Computed values

amorphous InGaZnO4 of low density (5.24 g/cm³), O atom (bonded to 1 In and 2 Zn; 3.92 Å from the defect) at interstitial H (charge +1; as a hydroxyl; nearest metals In at 2.6 Å, In at 2.7 Å, In at 2.7 Å, Zn at 2.7 Å and Zn at 3.6 Å) by HSE06 on r2SCAN geometries (remark: such values missed their lab check; a learned potential made the glass) -> C_Q(¹⁷O) -4.99 MHz